At the DFT (PBEsol) level, Nb$_{2}$InO$_{6}$ (C2/m) (at 8 gigapascals) shows a D(E) averaged from about 0.2 eV below to about 0.2 eV above E$_{F}$ of 0.466 states/eV per atom.